DFT results

Formula	Symmetry	Case	Theory	Remark	Result
quartz (SiO2)	P3221	complex of a germanium substitutional on silicon and a native oxygen interstitial, charge +2, spin 1, about C1 symmetry, nucleus: O with 2 Si at 1.61 to 1.62 Å, 2.81 Å from the atom with the most spin	r2SCAN on HSE06 geometries	-	¹⁷O quadrupole coupling constant -5.10 MHz; Voronoi spin population of the atom 0.016 electrons
an isolated pair of neutral Nb and Os atoms	-	lowest electronic state found, head-on collision, by centre-of-mass energy	scalar-relativistic ωB97M-V	not checked against measurements	minimum internuclear distance at a collision energy of 300 eV 0.943 Å; minimum internuclear distance at a collision energy of 1000 eV 0.714 Å; minimum internuclear distance at a collision energy of 3000 eV 0.525 Å
oxidative addition Pt(CH3)2(g) + NH3(g) → PtH(CH3)2(NH2)(g)	-	-	transition-state theory with Eckart tunneling on r2SCAN-D4//ωB97X-D3(BJ)	the same calculation in ωB97M-V missed its lab check on rates; may be far slower at low pressure	log10 rate constant (cm3 molecule-1 s-1, 100 °C, high-P limit) -20.2; log10 rate constant (cm3 molecule-1 s-1, 200 °C, high-P limit) -18.8; log10 rate constant (cm3 molecule-1 s-1, 300 °C, high-P limit) -17.8; log10 rate constant (cm3 molecule-1 s-1, 400 °C, high-P limit) -17.0
gas-phase reaction SiH3(NiPr2) → SiH3(NHiPr) + propene	-	-	ωB97M-V//PBE0-D3(BJ)	not checked against measurements	298 K reaction enthalpy 63.0 kJ/mol; ΔG (298 K, 1 bar) 6 kJ/mol; ΔG (500 K, 1 bar) -33 kJ/mol; ΔG (700 K, 1 bar) -72 kJ/mol
the gas-phase reaction Al(CH3CH(CH2)CH3)2(Me-amd) → Al(CH3CH(CH2)CH3)(Me-amd)(CH3) + CH3CHCH2	-	Me-amd: N,N'-dimethylacetamidinate	r2SCAN+rVV10//PBE0-D3(BJ)	the same calculation in ωB97M-V missed its lab check on main-group barriers	transition-state enthalpy relative to reactants at 298 K, one step 199.5 kJ/mol
baddeleyite-type HfO2	-	oxygen vacancy defect, charge -2, spin 1, on the O site with 4 Hf at a mean 2.20 Å, about C1 symmetry, nucleus: Hf with 6 O at 2.10 to 2.26 Å, with the most spin	DD-PBE0 on HSE06 geometries	hardly checked against measurements for such a metal; the ground state is unsure; the orbital term is left out, and may be large; the isotropic part lacks core polarization	isotropic hyperfine coupling constant of ¹⁷⁷Hf 24.6 MHz; ¹⁷⁷Hf anisotropic hyperfine parameter b (A∥ = a + 2b) -3.02 MHz
a-InGaZnO (In:Ga:Zn = 2:1:3)	-	Zn atom (bonded to 5 O at 1.92 to 2.50 Å), quenched, defect-free, sample ID 1	HSE06 on r2SCAN geometries	such values missed their lab check; a learned potential made the glass	QCC C_Q for Zn-67 -22.8 MHz
fluorinated bixbyite Y2O3(111), F areal density 3.1 × 10¹⁴ cm⁻²	-	reaction Y* + F* + HCl(g) → YCl* + HF(g) at a top Y atom (originally bonded to 3 O and 3 F), periodic surface cell, 1.94 nm² in area	rev-vdW-DF2//r2SCAN+rVV10	not checked against measurements	reaction energy of ligand uptake 0.04 eV
pair of neutral He and Nb atoms in vacuum	-	lowest-energy state found, classical scattering from the repulsive branch, He incident on Nb at rest, as a function of laboratory energy	scalar-relativistic r2SCAN	not checked against measurements	nuclear stopping cross section at 104 eV 13.5 eV Å²; nuclear stopping cross section at 313 eV 20.2 eV Å²; nuclear stopping cross section at 1043 eV 26.4 eV Å²; nuclear stopping cross section at 3129 eV 27.3 eV Å²
amorphous oxide of Ga and Zn in the atomic ratio 1:1	-	H atom (of a hydroxyl; nearest O at 0.975 and 1.88 Å; its O has Zn at 1.95 Å (which has 3 O), Zn at 1.98 Å (4 O), Zn at 2.26 Å (5 O)) at an O vacancy holding two H (charge +2; as one H on metal and a hydroxyl; the missing O was bonded to 2 Ga and 1 Zn; nearest metals Ga at 1.7 Å, Ga at 2.1 Å, Zn at 2.2 Å, Zn at 3.3 Å and Zn at 3.5 Å)	DFT (r2SCAN)	such values missed their lab check, which had only other elements; a learned potential made the glass	nuclear quadrupole coupling constant C_Q of ²H 0.259 MHz; EFG tensor asymmetry 0.03
Sr in place of Hf paired with a vacancy of O at the 180° domain wall on (100) in polar orthorhombic (Pca21) HfO2	-	with the tetragonal pattern reversed and the polar layers in register, charge 0, defect at (0, 0, 0) and (0.25, -0.25, 0.25) of the non-polar parent's cell, 3-fold O site, one defect per 51 Å² of wall, wall moving with oxygen crossing the cation plane	PBEsol on r2SCAN+rVV10 geometries	not checked against measurements; the wall slides freely from some places; the top may be too high, as the path runs back on itself	overall energy barrier for the domain wall to pass the defect, easier direction 1.329 eV; largest overall uphill energy for the domain wall to get past the defect, harder of the two directions 1.348 eV
Zr3Al	Pm-3m	0.2 at.% Al-rich	PBEsol + transition-state theory with r2SCAN vibrations	the same calculation in r2SCAN missed its lab check on diffusion in compounds; leaves out a mechanism that could be faster; a lower path may exist	Arrhenius activation energy of the Zr net-transport diffusion coefficient (not the tracer one) at 300 °C 2.96 eV; log10 D_Zr (cm²/s) at 100 °C, net transport, not tracer -41.4; log10 D_Zr (cm²/s) at 300 °C, net transport, not tracer -27.5; log10 D_Zr (cm²/s) at 400 °C, net transport, not tracer -23.6
rock-salt MgO	-	complex of a nitrogen substitutional on oxygen and a magnesium vacancy defect, lowest formation energy configuration for each q	hybrid DFT (HSE06)	the supercell may bias an open shell's anisotropy; not checked against measurements	lower bound over defect orientations of the formation energy change per unit tensile biaxial strain in the (001) plane, charge -2, Fermi level at VBM -129 meV/%; (dE_f/dε_∥)_max over orientations, (001) biaxial strain, tension positive, q = -2, E_F = E_VBM -93 meV/%; strain derivative of the defect formation energy for uniaxial stress along [110] (tensile strain positive), charge state -2, E_F at the VBM, minimum over defect orientations -61 meV/%; max. dE_f/dε over orientations (uniaxial stress ∥ [110], tensile ε > 0, q = -2, E_F = E_VBM) -44 meV/%
gas-phase reaction [AlHMe2]2 → 2 AlHMe2	-	-	PBE0-D3(BJ)	not checked against measurements	ΔH_diss at 298 K 153.6 kJ/mol; entropy change of the reaction at 298 K and 1 bar 188 J/(mol K)
the gas-phase dissociative electron attachment e⁻ + Ir(EtCp) → Ir + EtCp⁻	-	-	r2SCAN-D4//ωB97X-D3(BJ)	not checked against measurements; includes a large, rough spin-orbit shift	thermochemical threshold at 0 K 1.49 eV
amorphous oxide of In and Ga in the atomic ratio 2:1	-	O atom (bonded to 3 In and 1 Ga at 1.93 to 2.45 Å), quenched, defect-free, sample ID 2	HSE06 on r2SCAN geometries	such values missed their lab check; a learned potential made the glass	¹⁷O NMR quadrupolar coupling parameter C_Q 3.61 MHz
Y-doped wurtzite Al0.67Sc0.33N with Y on 8.33% of cation sites	-	(0001) film, biaxial strain ε = +2%, one quasi-random cation arrangement in an Al28Sc16Y4N48 cell	DFT (LDA)	not checked against measurements	static relative permittivity ε_r normal to c at constant strain 10.72; c-axis static dielectric constant, strain-clamped 17.76
GaN	F-43m	Sb_Ga at the (111) intrinsic stacking fault, q = 0	HSE06 on r2SCAN geometries	not checked against measurements	ΔE_seg (site adjacent to the fault plane, nearest position, negative = segregation favored) 0.094 eV; ΔE_seg (most favorable site near the fault, negative = segregation favored) 0.001 eV
rutile SnO2	P42/mnm	N on O's site next to interstitial H, charge +1, spin 1/2, about Cs symmetry, nucleus: H with 1 O at 0.98 Å, part of the defect, 3.05 Å from the atom with the most spin	DD-PBE0 on HSE06 geometries	a lower, rearranged state exists	isotropic component of the ¹H hyperfine tensor 0.66 MHz; T(¹H) (A∥ = A_iso + 2T) 2.49 MHz; Voronoi spin population of the atom 0.000 electrons
thermal atomic layer deposition of rhodium on Rh(111) from alternating pulses of Rh(hfac)(CO)2 and H2	-	doses: 10 Pa for 2 s then 100 Pa for 10 s, with 5 s purges, hfac: hexafluoroacetylacetonate	a mean-field microkinetic model on rev-vdW-DF2 (worse than guessing on published processes)	this model missed its lab check; the model has no sink for the precursor's carbon, so any that stays limits growth; self-limited growth	net Rh atom uptake per ALD cycle at 200 °C 2.9 atoms/nm²; net Rh atom uptake per ALD cycle at 300 °C 3.6 atoms/nm²; net Rh atom uptake per ALD cycle at 400 °C 3.1 atoms/nm²
aqueous cleavage of the Si-O bond of Si(OSiH3)(OH)2-OSiH3 (a cluster model of SiO2) by water (helped by NH4⁺)	-	with 3 extra explicit water molecules and 1 M etchant, via an associative route	ωB97M-V/C-PCM//B3LYP-D4	this method missed its lab check	product-complex free energy at 25 °C, referenced to the free reactants 42.1 kJ/mol
pair of neutral F and W atoms in vacuum	-	lowest electronic state found, unrestricted calculation	scalar-relativistic ωB97M-V	unlike r2SCAN's	number of unpaired electrons (n_α − n_β) at r = 1.6 Å 3
Ru (0001), bare	-	reaction thiophene → C4H4S* (with its ring open), 1.01 nm² of surface per supercell	optB88-vdW//r2SCAN+rVV10	not checked against measurements	ΔE_rxn (separated reactants → adsorbed products) -3.39 eV
aqueous oxidation of the Si-Si bond of SiH3-SiH3 (a cluster model of silicon) by H2SO5	-	microsolvated by 3 additional waters, 1 M etchant with its components preassociated, oxidation in a single step	DLPNO-CCSD(T)/CBS//B3LYP-D4 plus ωB97M-V/SMD solvation	this method missed its lab check; the change with temperature is unreliable	lg(k/s⁻¹) per bond from Eyring theory at 80 °C and c(preassociated etchant) = 1 mol/L -6.7; lg(k/s⁻¹) per bond from Eyring theory at 130 °C and c(preassociated etchant) = 1 mol/L -5.2
polar orthorhombic (Pca21) ZrO2 with Sc on 6.25% of the cation sites and compensating vacancies on 1.56% of the O sites	-	(111) film at 0% biaxial strain, one quasi-random Zr30Sc2O63 cell, single domain, axis 1 the long one and 3 along the polarization as counted from fluorite	DFT-PBEsol	not checked against measurements	second-order elastic constant C44 75 GPa; second-order elastic constant C55 77 GPa; second-order elastic constant C66 110 GPa
single Cu adatom on Cu(100) with 25% of the surface-layer atoms replaced by Mn	-	-	transition-state theory on RPBE with PBEsol's prefactor	not checked against measurements; the added element's arrangement is assumed; the prefactor is assumed, and may be tenfold off	site-exchange rate per path with a top-layer atom, 25 °C 0.11 s⁻¹; site-exchange rate per path with a top-layer atom, 100 °C 58 s⁻¹; site-exchange rate per path with a top-layer atom, 250 °C 73000 s⁻¹; site-exchange rate per path with a top-layer atom, 400 °C 3.9e+06 s⁻¹
La-doped wurtzite AlN with La on 8.33% of cation sites	-	(0001) epitaxial film, biaxial strain of 0%, alloy modelled by one Al44La4N48 SQS, spatially uniform P reversal passing through hexagonal BN-like layers	r2SCAN+rVV10	not checked against measurements	ferroelectric switching barrier 446.0 meV per formula unit; ΔE between final and initial polarization states, E_final − E_initial, with dopants kept on their original sites 1.0 meV per formula unit; half of the polarisation reversal 2P_s along the c-axis 127.2 μC/cm2
S at the asymmetric 61.9° grain boundary (1 -5 5)/(-7 -1 1) (Σ17) in fluorite CoSi2	-	lowest arrangement found, 3.96 solute atoms per nm²	DFT (r2SCAN)	the solute changed the boundary's structure	d_min(S-Co) 2.21 Å; average Bader charge of the S solute atoms -0.93 e; average Voronoi volume of the S solute atoms 16.1 Å^3
zinc-blende GaAs	-	complex of a gallium vacancy defect and a hydrogen interstitial defect, charge -1, spin 1/2, about Cs symmetry, nucleus: Ga with 4 As at 2.43 to 2.47 Å, 2.43 Å from the atom with the most spin, mean of 2 alike	hybrid DFT (HSE06)	probably depends on the cell's size	Voronoi spin population of the atom 0.005 electrons; spin-up minus spin-down s occupation in the atom's PAW sphere -0.003 electrons; atomic d spin population ρ_d (PAW sphere) 0.004 electrons
gas-phase reaction Ru(chd)(CO)2 + SiF(OH)(OSiH3)2 → RuH(OSiF(OSiH3)2)(chd)(CO)2	-	second reactant: a molecular model of a silanol beside a fluoride; surface modeled: silica; chd: 1,3-cyclohexadiene	transition-state theory with Eckart tunneling on PW6B95-D3(BJ)//ωB97X-D3(BJ)	not checked against measurements; part of the path wasn't followed, so the barrier may be higher	log10 rate constant (cm3 molecule-1 s-1, 100 °C, high-P limit) -27.0; log10 rate constant (cm3 molecule-1 s-1, 200 °C, high-P limit) -25.1; log10 rate constant (cm3 molecule-1 s-1, 300 °C, high-P limit) -23.8; log10 rate constant (cm3 molecule-1 s-1, 400 °C, high-P limit) -22.8
gas-phase reaction MnCp(CO)2(CNMe) → MnCp(CO)2 + CNMe	-	CNMe: methyl isocyanide	ωB97M-V//PBE0-D3(BJ)	this method missed its lab check; unsure, as CCSD(T) disagrees; a ground state's spin is unsure	bond dissociation energy at 298 K (as an enthalpy) 175.3 kJ/mol; ΔG (298 K, 1 bar) 124 kJ/mol; ΔG (500 K, 1 bar) 86 kJ/mol; ΔG (700 K, 1 bar) 49 kJ/mol
diamond cubic Si	Fd-3m	Al on Si's site next to Au on Si's site, charge -1, spin 1/2, about Cs symmetry, nucleus: Si with 4 Si at 2.32 to 2.36 Å, 4.7 Å from the atom with the most spin, mean of 2 alike	DD-PBE0 on HSE06 geometries	the isotropic part lacks core polarization	²⁹Si a_iso -11.6 MHz; ²⁹Si anisotropic hyperfine parameter b (with A∥ = a + 2b) -2.54 MHz